crystal  symmetry  method  result
TlDy2CuS4  Cmcm, orthorhombic  r2SCAN shifted to the HSE06 gap  long-wavelength index of refraction 2.57; optical dielectric constant 6.60; 589 nm refractive index 2.76; birefringence Δn at long wavelengths 0.058; optical birefringence at 589 nm 0.069; E_onset (direct absorption, α = 1/μm) 2.27 eV
Tl2HgNpBr8  P2/m  r2SCAN+rVV10  μ0M 0.080 T
HfMo5  Cmmm, orthorhombic  r2SCAN  enthalpy of formation -0.03 eV/atom
Sr3Pd4P4  Pmmm, orthorhombic  r2SCAN  spectral reflectance R(λ) at 450 nm 36 %; spectral reflectance R(λ) at 550 nm 32 %; spectral reflectance R(λ) at 633 nm 39 %; spectral reflectance R(λ) at 650 nm 39 %
C10H22Cl2CuN2O8S2  P-1, triclinic  r2SCAN+rVV10  2p-projected electron count per N site in the occupied bands 3.6; DOS-weighted average of E − E_VBM over occupied N 2p states -6.19 eV; 1s-projected electron count per H site in the occupied bands 0.6; DOS-weighted average of E − E_VBM over occupied H 1s states -6.12 eV; 3d-projected electron count per Cu site in the occupied bands 9.4; DOS-weighted average of E − E_VBM over occupied Cu 3d states -2.76 eV
Sc2PtAs  Amm2  r2SCAN  color coordinate L* 74; a* 0.00; b* value -5; chroma in the CIE L*a*b* colour space 5
ScCl3  R-3, rhombohedral  r2SCAN+rVV10  electron DOS mass mde 16 m_e; Nc at 300 K 1.6e+21 per cm³; E_CB2 − E_CB1 0.01 eV; hole mass 1.9 m_e; hole DOS effective mass 4.2 m_e; effective valence band density of states (300 K) 2.2e+20 per cm³
LaScPt  P4/nmm, tetragonal  r2SCAN  reflection dip wavelength λ_dip 420 nm; dip reflectivity R_dip 35 %